Computed values

Crystal & Space group & System & Method & Result \\
\hline
orthorhombic NbPtSi & Pnma, no. 62 & (001) facet, d$_{slab}$ = 14.7 Å & DFT (LDA) & WF 4.53 eV \\
HfTiV2Ge2 & I4mm & Mg substituting for Ti, 1 in 5 & DFT-HSE06 & density of states within about 0.4 eV of the Fermi energy 0.399 states/eV per atom \\